Calculated properties

Crystal; System; Theory; Remark; log10 of net reaction events per site per second at 150 °C, disregarding competing reactions; log10 of net reaction events per site per second at 250 °C, disregarding competing reactions; log10 of net reaction events per site per second at 350 °C, disregarding competing reactions; log10 of net reaction events per site per second at 450 °C, disregarding competing reactions
methylated amorphous SiO2 (a model of SiOCH), with 2.8 Si-CH3 and 1.4 OH per nm²; reaction O-H* + SiH2I2 → O-SiHI2* + H2, 1.45 nm² cell, gas at 10 Pa; transition-state theory on HSE06-D3(BJ)//r²SCAN+rVV10; "r2SCAN+rVV10 missed its lab check on sticking probabilities; one patch of a glass that a learned potential made; the slab may have a lower form; with estimated vibrations"; -10.5; -8.9; -7.8; -6.9